Ba₄Cd₃Cr₂As₆ (Cmcm) by DFT (PBE) → formation energy from the elements -0.59 eV/atom
Ge₂SbAsS₅ (P3m1) by rev-vdW-DF2 → formation energy from the elements -0.31 eV/atom